| Compound | Space group | Case | Theory | Remark | Volume per atom [Å³/atom] |
|---|---|---|---|---|---|
| TlScF6 | R-3 | at 15 GPa | LDA | doubtful: it relaxed to a cell whose proportions differ from the given one's by over 8% | 11.1 |
| ZnTi | P-6m2 | - | optB88-vdW | - | 16.2 |